Calculated properties

1. SiOₓ glass (x = 1.75, simulated as Si40O70), one N2 molecule, at one cell's bottleneck, in a ring of 7 Si and 7 O atoms, centred 1.96 Å from the nearest atom of the undisturbed glass, closest contact N to O 2.54 Å: transition-state theory on r2SCAN+rVV10 (remark: not checked against measurements; the glass is a bond-switching model; uncertain by an order of magnitude or more; a real film may be far more permeable) common logarithm of that cell's permeation coefficient in mol/(m s Pa) for a dilute gas at 25 °C -32.7, common logarithm of that cell's permeation coefficient in mol/(m s Pa) for a dilute gas at 200 °C -26.2, common logarithm of that cell's permeation coefficient in mol/(m s Pa) for a dilute gas at 400 °C -22.9, common logarithm of that cell's permeation coefficient in mol/(m s Pa) for a dilute gas at 900 °C -19.4